| Crystal | Case | Method | Remark | ⟨q_Bader⟩, added S, CN_Rh = 4 [e] | ⟨d(S–Rh)⟩ for added S bonded to 4 Rh [Å] |
|---|---|---|---|---|---|
| initially bare Rh(100), after adsorbing 10.5 S per nm² | 1.15 nm² cell | r2SCAN+rVV10 | a rebuilt layer, which a real surface needn't reach; its electronic state is in doubt; r2SCAN+rVV10's magnetism here may be an artefact | -0.31 | 2.332 |